HSE06+D3(BJ) run on C2I4O2Pt2 in C2/c, -1.5% biaxial strain in the (001) plane (remark: doubtful) finished: directionally averaged hole effective mass (harmonic mean) = 1.963 m_0
PET-OMAD-S+D3(BJ) (machine-learned potential) run on trigonal Mg3Zn3Se4Te2 in P3m1 finished: bulk modulus K = 52 GPa